Calculated properties

amorphous InGaZnO4 of low density (5.24 g/cm³), O atom (bonded to 2 In and 2 Zn at 2.02 to 2.23 Å), defect-free, quenched sample 4 / r2SCAN (remark: such values missed their lab check; a learned potential made the glass) / quadrupole coupling C_Q of ¹⁷O: 1.57 MHz / field-gradient asymmetry η: 0.46
indium zinc oxide (amorphous, 5 In per 1 Zn), O atom (bonded to 3 In at 2.03 to 2.09 Å), defect-free, melt-quenched sample 1 / r2SCAN (remark: such values missed their lab check; a learned potential made the glass) / quadrupole coupling C_Q of ¹⁷O: 5.22 MHz / field-gradient asymmetry η: 0.34
indium zinc oxide (amorphous, 1 In per 3 Zn), O atom (bonded to 1 In and 3 Zn; to 1 In and 4 Zn without the defect; 2.61 Å from the defect) at an O vacancy (charge +2; the missing O was bonded to 1 In and 4 Zn; nearest metals Zn at 2.0 Å, Zn at 2.0 Å, In at 2.3 Å, Zn at 2.8 Å and Zn at 2.9 Å) / HSE06 on r2SCAN geometries (remark: such values missed their lab check; a learned potential made the glass) / quadrupole coupling C_Q of ¹⁷O: -2.26 MHz
In-Ga-Zn oxide (amorphous, 1:3:6 metal atomic ratio), O atom (bonded to 1 Ga and 2 Zn at 1.83 to 1.97 Å), defect-free, melt-quenched sample 4 / r2SCAN with semicore states (remark: such values missed their lab check; a learned potential made the glass) / quadrupole coupling C_Q of ¹⁷O: 6.33 MHz
In-Ga-Zn oxide (amorphous, 2:1:3 metal atomic ratio), O atom (neighbours Zn at 1.94 Å (which has 4 O), In at 2.15 Å (5 O), Zn at 2.16 Å (5 O), In at 2.24 Å (5 O); 3.34 Å from the defect) at an O vacancy holding one H (charge +1; as H on metal; the missing O was bonded to 1 In and 2 Zn; nearest metals Zn at 2.0 Å, Zn at 2.2 Å, In at 2.5 Å, Zn at 3.0 Å and In at 3.1 Å) / HSE06 on r2SCAN geometries (remark: such values missed their lab check; a learned potential made the glass) / quadrupole coupling C_Q of ¹⁷O: -3.99 MHz / field-gradient asymmetry η: 0.88
amorphous In-Ga-Zn oxide (In:Ga:Zn = 2:3:1), O atom (bonded to 2 In, 1 Ga and 1 Zn; 3.27 Å from the defect) at an O vacancy (charge 0; the missing O was bonded to 1 In, 1 Ga and 1 Zn; nearest metals Ga at 1.4 Å, Zn at 2.0 Å, In at 2.0 Å, In at 3.3 Å and Zn at 3.4 Å) / r2SCAN (remark: such values missed their lab check; a learned potential made the glass) / quadrupole coupling C_Q of ¹⁷O: -3.29 MHz / field-gradient asymmetry η: 0.39
indium gallium oxide (amorphous, 1 In per 2 Ga), O atom (bonded to 2 In and 2 Ga; 3.69 Å from the defect) at interstitial H (charge -1; as a hydroxyl; nearest metals In at 2.4 Å, In at 2.7 Å, In at 2.7 Å, In at 2.8 Å and In at 3.0 Å) / LAK on r2SCAN geometries (remark: such values missed their lab check; a learned potential made the glass; it may ionize in a larger cell; metals trap two of the electrons, and in HSE06 such forms are almost never as stable as charge +1; includes a lasting rearrangement of the glass) / quadrupole coupling C_Q of ¹⁷O: 4.07 MHz
In-Ga-Zn oxide (amorphous, 2:1:1 metal atomic ratio), O atom (bonded to 2 In and 1 Ga at 1.87 to 2.16 Å), defect-free, melt-quenched sample 5 / r2SCAN (remark: such values missed their lab check; a learned potential made the glass) / quadrupole coupling C_Q of ¹⁷O: 4.51 MHz / field-gradient asymmetry η: 0.61
In-Ga-Zn oxide (amorphous, 3:1:1 metal atomic ratio), O atom (bonded to 1 In, 1 Ga and 1 Zn; 3.91 Å from the defect) at interstitial H (charge -1; as a hydroxyl; nearest metals In at 2.5 Å, Zn at 2.7 Å, In at 2.7 Å, In at 2.8 Å and In at 3.1 Å) / HSE06 on r2SCAN geometries (remark: such values missed their lab check; a learned potential made the glass; it may ionize in a larger cell; metals trap two of the electrons, and in HSE06 such forms are almost never as stable as charge +1; includes a lasting rearrangement of the glass) / quadrupole coupling C_Q of ¹⁷O: 4.55 MHz
In-Ga-Zn oxide (amorphous, 3:1:2 metal atomic ratio), O atom (bonded to 3 In and 1 Zn; to 2 In and 1 Zn without the defect; 3.70 Å from the defect) at an O vacancy holding one H (charge +1; as H on metal; the missing O was bonded to 3 In and 1 Zn; nearest metals Zn at 1.7 Å, In at 2.2 Å, In at 2.5 Å, In at 2.6 Å and In at 3.4 Å) / HSE06 on r2SCAN geometries (remark: such values missed their lab check; a learned potential made the glass; includes a lasting rearrangement of the glass) / quadrupole coupling C_Q of ¹⁷O: 2.62 MHz
In-Ga-Zn oxide (amorphous, 4:2:3 metal atomic ratio), O atom (of a hydroxyl; neighbours In at 2.08 Å (which has 6 O), In at 2.20 Å (5 O); H at 0.971 Å; 0.97 Å from the defect) at interstitial H (charge +1; as a hydroxyl; nearest metals Ga at 2.4 Å, Zn at 2.5 Å, In at 2.5 Å, Zn at 2.7 Å and In at 2.7 Å) / r2SCAN (remark: such values missed their lab check; a learned potential made the glass; the sign means little, as η is near 1) / quadrupole coupling C_Q of ¹⁷O: 6.67 MHz / field-gradient asymmetry η: 0.89
indium zinc oxide (amorphous, 1 In per 1 Zn), O atom (bonded to 2 In and 2 Zn; 3.13 Å from the defect) at interstitial H (charge -1; as a hydroxyl; nearest metals Zn at 2.5 Å, Zn at 2.5 Å, Zn at 2.6 Å, In at 2.6 Å and In at 2.6 Å) / r2SCAN (remark: such values missed their lab check; a learned potential made the glass; metals trap two of the electrons, and in HSE06 such forms are almost never as stable as charge +1) / quadrupole coupling C_Q of ¹⁷O: -2.71 MHz / field-gradient asymmetry η: 0.76
amorphous In-Ga-Zn oxide (In:Ga:Zn = 2:1:2), O atom (bonded to 1 In, 2 Ga and 1 Zn; to 1 In and 2 Ga without the defect; 2.94 Å from the defect) at an O vacancy holding one H (charge +1; as H on metal; the missing O was bonded to 1 In and 2 Ga; nearest metals Ga at 2.1 Å, Ga at 2.4 Å, In at 2.7 Å, Zn at 3.2 Å and Zn at 3.2 Å) / HSE06 on r2SCAN geometries (remark: such values missed their lab check; a learned potential made the glass) / quadrupole coupling C_Q of ¹⁷O: 2.69 MHz
In-Ga-Zn oxide (amorphous, 1:1:4 metal atomic ratio), O atom (bonded to 1 Ga and 3 Zn; 3.09 Å from the defect) at an O vacancy (charge +2; the missing O was bonded to 1 In, 1 Ga and 2 Zn; nearest metals Ga at 2.0 Å, Zn at 2.1 Å, Zn at 2.6 Å, In at 2.7 Å and Zn at 3.2 Å) / HSE06 on r2SCAN geometries (remark: such values missed their lab check; a learned potential made the glass; includes a lasting rearrangement of the glass) / quadrupole coupling C_Q of ¹⁷O: -2.74 MHz
In-Ga-Zn oxide (amorphous, 4:1:1 metal atomic ratio), O atom (bonded to 3 In and 1 Zn; 3.96 Å from the defect) at an O vacancy holding two H (charge +2; as one H on metal and a hydroxyl; the missing O was bonded to 2 In, 1 Ga and 1 Zn; nearest metals In at 1.6 Å, Ga at 2.4 Å, In at 2.5 Å, Zn at 2.8 Å and In at 3.7 Å) / HSE06 on r2SCAN geometries (remark: such values missed their lab check; a learned potential made the glass) / quadrupole coupling C_Q of ¹⁷O: 1.49 MHz
indium gallium oxide (amorphous, 1 In per 1 Ga), O atom (bonded to 1 In and 2 Ga; 2.81 Å from the defect) at an O vacancy holding one H (charge -1; as H on metal; the missing O was bonded to 2 In and 1 Ga; nearest metals In at 1.8 Å, In at 2.1 Å, Ga at 2.1 Å, In at 3.7 Å and Ga at 3.7 Å) / r2SCAN (remark: such values missed their lab check; a learned potential made the glass; metals trap two of the electrons, and in HSE06 such forms are almost never as stable as charge +1) / quadrupole coupling C_Q of ¹⁷O: 5.73 MHz / field-gradient asymmetry η: 0.18
In-Ga-Zn oxide (amorphous, 3:2:1 metal atomic ratio), O atom (bonded to 2 In and 1 Ga at 1.81 to 2.15 Å) (the higher in coupling of 2 such), defect-free, melt-quenched sample 1 / HSE06 on r2SCAN geometries (remark: such values missed their lab check; a learned potential made the glass) / quadrupole coupling C_Q of ¹⁷O: 5.06 MHz
indium zinc oxide (amorphous, 2 In per 1 Zn), O atom (of a hydroxyl; neighbours Zn at 1.96 Å (which has 4 O), In at 2.30 Å (5 O), In at 2.49 Å (7 O); H at 0.984 Å; 0.98 Å from the defect) at interstitial H (charge -1; as a hydroxyl; nearest metals In at 2.3 Å, Zn at 2.3 Å, In at 2.4 Å, In at 2.5 Å and In at 2.9 Å) / r2SCAN (remark: such values missed their lab check; a learned potential made the glass; it may ionize in a larger cell; metals trap two of the electrons, and in HSE06 such forms are almost never as stable as charge +1; includes a lasting rearrangement of the glass; the sign means little, as η is near 1) / quadrupole coupling C_Q of ¹⁷O: 4.55 MHz / field-gradient asymmetry η: 0.98
gallium zinc oxide (amorphous, 1 Ga per 5 Zn), O atom (bonded to 1 Ga and 3 Zn; 3.13 Å from the defect) at interstitial H (charge -1; as a hydroxyl; nearest metals Zn at 2.5 Å, Zn at 2.5 Å, Zn at 2.6 Å, Zn at 2.6 Å and Zn at 3.1 Å) / LAK on r2SCAN geometries (remark: such values missed their lab check; a learned potential made the glass; metals trap two of the electrons, and in HSE06 such forms are almost never as stable as charge +1; includes a lasting rearrangement of the glass) / quadrupole coupling C_Q of ¹⁷O: -2.52 MHz
amorphous Ga2O3, O atom (of a hydroxyl; neighbours Ga at 1.90 Å (which has 4 O), Ga at 2.15 Å (5 O); H at 0.970 Å; 0.97 Å from the defect) at interstitial H (charge +1; as a hydroxyl; nearest metals Ga at 2.4 Å, Ga at 2.6 Å, Ga at 2.6 Å, Ga at 3.1 Å and Ga at 3.4 Å) / LAK on r2SCAN geometries (remark: such values missed their lab check; a learned potential made the glass; includes a lasting rearrangement of the glass; the sign means little, as η is near 1) / quadrupole coupling C_Q of ¹⁷O: -6.39 MHz / field-gradient asymmetry η: 0.82
amorphous In-Ga oxide (In:Ga = 3:1), O atom (bonded to 2 In and 1 Ga; 2.93 Å from the defect) at an O vacancy holding one H (charge -1; as H on metal; the missing O was bonded to 2 In and 2 Ga; nearest metals Ga at 2.0 Å, In at 2.2 Å, In at 2.4 Å, Ga at 2.5 Å and Ga at 3.3 Å) / HSE06 on r2SCAN geometries (remark: such values missed their lab check; a learned potential made the glass; it may ionize in a larger cell; metals trap two of the electrons, and in HSE06 such forms are almost never as stable as charge +1; includes a lasting rearrangement of the glass) / quadrupole coupling C_Q of ¹⁷O: 6.19 MHz
In-Ga-Zn oxide (amorphous, 5:1:6 metal atomic ratio), O atom (bonded to 2 In and 2 Zn; 3.71 Å from the defect) at interstitial H (charge -1; as a hydroxyl; nearest metals In at 2.2 Å, Zn at 2.4 Å, Zn at 2.5 Å, In at 2.5 Å and In at 2.9 Å) / r2SCAN (remark: such values missed their lab check; a learned potential made the glass; metals trap two of the electrons, and in HSE06 such forms are almost never as stable as charge +1; includes a lasting rearrangement of the glass) / quadrupole coupling C_Q of ¹⁷O: 2.48 MHz / field-gradient asymmetry η: 0.26
gallium zinc oxide (amorphous, 1 Ga per 2 Zn), O atom (bonded to 1 Ga and 2 Zn; 1.58 Å from the defect) at interstitial H (charge -1; as a hydroxyl; nearest metals Zn at 2.4 Å, Ga at 2.4 Å, Zn at 2.4 Å, Zn at 2.7 Å and Zn at 2.7 Å) / HSE06 on r2SCAN geometries (remark: such values missed their lab check; a learned potential made the glass; metals trap two of the electrons, and in HSE06 such forms are almost never as stable as charge +1) / quadrupole coupling C_Q of ¹⁷O: 3.74 MHz
gallium zinc oxide (amorphous, 1 Ga per 1 Zn), O atom (bonded to 2 Ga and 1 Zn; 3.62 Å from the defect) at interstitial H (charge -1; as a hydroxyl; nearest metals Ga at 2.5 Å, Ga at 2.5 Å, Zn at 2.5 Å, Zn at 2.6 Å and Zn at 2.8 Å) / HSE06 on r2SCAN geometries (remark: such values missed their lab check; a learned potential made the glass; metals trap two of the electrons, and in HSE06 such forms are almost never as stable as charge +1) / quadrupole coupling C_Q of ¹⁷O: 5.93 MHz